Simulation summary

[r²SCAN] HfZrPd2Cu2In2 [P-4m2]: volume per atom = 17 A^3/atom
[r²SCAN] Ce8TiS17 [C2/m]: volume per atom = 23 A^3/atom
[r²SCAN+rVV10] SnSiTe3 [P-31m]: volume per atom = 31 A^3/atom
[r²SCAN] Y2Pd3Zn [P63/mmc]: volume per atom = 19 A^3/atom
[r²SCAN] RbNa2VO4 [I-42m]: volume per atom = 16 A^3/atom
[r²SCAN] CaAg2Zn9 [R-3m]: volume per atom = 16 A^3/atom
[r²SCAN] Au4ZnBi [P4/mmm]: volume per atom = 19 A^3/atom
[r²SCAN] Nb2Mo8Mn [C2/m]: volume per atom = 16 A^3/atom